Calculated properties

formula  symmetry  method  atomic volume [Å3/atom]
LaPd7O12  Im-3  DFT (r2SCAN)  11